Computed values

## CoNiSi$_{4}$(101) surface (P4/mmm, no. 123), 12.3 Å thick film
PBEsol results
density of electronic states g(E) within roughly 0.2 eV on either side of the Fermi level: 0.257 states/eV per atom